SevenNet-0 (machine-learned potential) gives PdNiSi2 (Pmn21) (remark: doubtful: it relaxed to a cell whose proportions differ from the given one's by over 8%) a shear modulus (VRH average) of 39.44 GPa and a modulus of elasticity (Hill average) of 108.8 GPa.
MACE-MPA-0+D3(BJ) (machine-learned potential) gives H5AsP2O10 (P-1) a shear modulus (VRH average) of 24.35 GPa, a modulus of elasticity (Hill average) of 59.75 GPa, a highest phonon frequency at q = 0 for the cell used in the calculation of 3393 cm⁻¹, an excess enthalpy over a mechanical mixture of P1̄ H₅As₃O₁₀ and P1̄ H₅P₃O₁₀ of -59.80 meV/atom and a Poisson's ratio from the Hill-averaged bulk and shear moduli of 0.227.
r2SCAN+rVV10 gives Cs₄Ag₃AuO₄ (Fmm2, no. 42) a shear modulus (VRH average) of 10.13 GPa, a modulus of elasticity (Hill average) of 27.05 GPa, a highest phonon frequency at q = 0 for the cell used in the calculation of 537.9 cm⁻¹, an excess enthalpy over a mechanical mixture of I4/mmm CsAuO and I4/mmm CsAgO of -4.402 meV/atom, a Poisson's ratio from the Hill-averaged bulk and shear moduli of 0.335 and a longitudinal sound velocity vl (polycrystalline) of 2.630 km s⁻¹.
MACE-MPA-0+D3(BJ) (machine-learned potential) predicts that InGa₂AlP₃Sb (Pm, no. 6) has a shear modulus (VRH average) of 29.07 GPa, a modulus of elasticity (Hill average) of 76.85 GPa, a highest phonon frequency at q = 0 for the cell used in the calculation of 421.3 cm⁻¹, an excess enthalpy over a mechanical mixture of R3m In₃AlP₃Sb and R3m Ga₃AlP₃Sb of 21.02 meV/atom, a Poisson's ratio from the Hill-averaged bulk and shear moduli of 0.322 and a Vickers hardness (empirical model) of 4.389 GPa.
PET-OMat-S (machine-learned potential) predicts that ZrPtSi₂ (Pmn2₁, no. 31) has a shear modulus (VRH average) of 54.82 GPa and a modulus of elasticity (Hill average) of 146.7 GPa.
SevenNet-l3i5+D3(BJ) (machine-learned potential) predicts that scandium tantalate (ScTaO₄) (I4̄m2, no. 119) has a shear modulus (VRH average) of 49.18 GPa, a modulus of elasticity (Hill average) of 135.1 GPa, an elastic constant C11 of 379.2 GPa, an elastic constant C12 of 100.9 GPa, an elastic constant C13 of 127.6 GPa and an elastic constant C33 of 195.8 GPa.
PBEsol+D3(BJ) predicts that zinc-blende ZnS (F-43m) has a shear modulus (VRH average) of 25.09 GPa, a modulus of elasticity (Hill average) of 68.65 GPa, an elastic constant C11 of 105.4 GPa, an elastic constant C12 of 77.17 GPa, an elastic constant C44 of 36.91 GPa and a Poisson's ratio from the Hill-averaged bulk and shear moduli of 0.368. Measurements on it find a shear modulus of 31.5 GPa (cubic), a Young's modulus of 75 GPa (zincblende), a C11 of 104 GPa (cubic, single crystal), a C12 of 65 GPa (cubic, single crystal), a C44 of 46.2 GPa (cubic ZnS structure) and a Poisson's ratio of 0.32 (polycrystal, 298 K, multispectral grade, vapor deposited).
PET-MAD-S 1.6 (machine-learned potential) gives Ti₂Ru₂IrRhAl₂ (I4mm, no. 107) a shear modulus (VRH average) of 109.1 GPa, a modulus of elasticity (Hill average) of 274.6 GPa, a highest phonon frequency at q = 0 for the cell used in the calculation of 408.9 cm⁻¹, an excess enthalpy over a mechanical mixture of P4mm TiRuRhAl and P4mm TiRuIrAl of -1.154 meV/atom, a Poisson's ratio from the Hill-averaged bulk and shear moduli of 0.259 and a longitudinal sound velocity vl (polycrystalline) of 5.924 km s⁻¹.
SevenNet-0 (machine-learned potential) predicts that Ti₂N₂O (Cmc2₁, no. 36) has a shear modulus (VRH average) of 24.03 GPa, a modulus of elasticity (Hill average) of 60.76 GPa, a Poisson's ratio from the Hill-averaged bulk and shear moduli of 0.264, a longitudinal sound velocity vl (polycrystalline) of 5.160 km s⁻¹, a transverse acoustic velocity vT in polycrystalline form of 2.922 km s⁻¹ and a θD from the mean sound velocity of 380.1 K.
MACE-MPA-0 (machine-learned potential) predicts that In₁₀Al₂AsPSb₁₀ (P1, no. 1) has a shear modulus (VRH average) of 18.62 GPa, a modulus of elasticity (Hill average) of 48.95 GPa, a highest phonon frequency at q = 0 for the cell used in the calculation of 288.4 cm⁻¹, an excess enthalpy over a mechanical mixture of Cm In₅AlPSb₅ and Cm In₅AlAsSb₅ of -0.456 meV/atom, a Poisson's ratio from the Hill-averaged bulk and shear moduli of 0.315 and a Vickers hardness (empirical model) of 2.812 GPa.
PET-OMat-S (machine-learned potential) gives Zr₂TiPtSi₄ (Pm, no. 6) a shear modulus (VRH average) of 52.35 GPa, a modulus of elasticity (Hill average) of 139.8 GPa and a Poisson's ratio from the Hill-averaged bulk and shear moduli of 0.335.
PET-OMAD-S (machine-learned potential) predicts that aluminum arsenide (AlAs) has a shear modulus (VRH average) of 36.60 GPa, a modulus of elasticity (Hill average) of 92.99 GPa, an elastic constant C11 of 99.95 GPa, an elastic constant C12 of 51.34 GPa, an elastic constant C44 of 48.16 GPa and a Poisson's ratio from the Hill-averaged bulk and shear moduli of 0.271. In experiments on it, the shear modulus is 44 GPa, the Young's modulus is 116 GPa, the C11 is 120.2 GPa, the C12 is 57 GPa, the C44 is 57.2 GPa (zinc blende, 300 K) and the Poisson's ratio is 0.27.
DFT-PBE gives MgCuPI (Pmm2) a shear modulus (VRH average) of 7.31 GPa, a modulus of elasticity (Hill average) of 20.58 GPa and a Poisson's ratio from the Hill-averaged bulk and shear moduli of 0.408.
SevenNet-0 (machine-learned potential) predicts that Ti₅NbRu₆ (I4/mmm, no. 139) has a shear modulus (VRH average) of 44.22 GPa, a modulus of elasticity (Hill average) of 124.2 GPa, an elastic constant C11 of 276.6 GPa, an elastic constant C12 of 189.1 GPa, an elastic constant C13 of 182.5 GPa and an elastic constant C33 of 277.5 GPa.
MACE-MPA-0 (machine-learned potential) predicts that Na₂LaLuO₄ (I4̄m2, no. 119) has a shear modulus (VRH average) of 45.75 GPa, a modulus of elasticity (Hill average) of 117.9 GPa, a highest phonon frequency at q = 0 for the cell used in the calculation of 426.4 cm⁻¹, an excess enthalpy over a mechanical mixture of I41/amd NaLaO₂ and I41/amd NaLuO₂ of 17.79 meV/atom, a Poisson's ratio from the Hill-averaged bulk and shear moduli of 0.289 and a longitudinal sound velocity vl (polycrystalline) of 5.085 km s⁻¹.
PET-OMAD-S (machine-learned potential) gives InGaAl₅PAs₆ (Cm, no. 8) a shear modulus (VRH average) of 34.84 GPa, a modulus of elasticity (Hill average) of 89.01 GPa, a highest phonon frequency at q = 0 for the cell used in the calculation of 407.5 cm⁻¹, an excess enthalpy over a mechanical mixture of P1 In₂Al₅PAs₆ and P1 Ga₂Al₅PAs₆ of 1.047 meV/atom, a Poisson's ratio from the Hill-averaged bulk and shear moduli of 0.277 and a Vickers hardness (empirical model) of 5.261 GPa.